First-principles data

| formula | symmetry | case | method | remark | result |
|---|---|---|---|---|---|
| CsSnTe2 | P4/nmm | (112) surface | r²SCAN+rVV10 | perhaps lowered by a distortion | surface formation energy 0.18 J/m^2 |
| Y$_2$ReIr$_3$ | R-3m, rhombohedral | - | r2SCAN | - | magnetic moment 0.00 μ_B/atom |
| Sr$_3$Y$_4$O$_9$ | C2/m, monoclinic | - | HSE06 | - | heat of formation -3.32 eV/atom |
| Sc$_7$Hf$_{12}$TiMo$_4$N$_{24}$ | C2, monoclinic | - | r2SCAN | - | average volume per atom 11.2 Å^3/atom |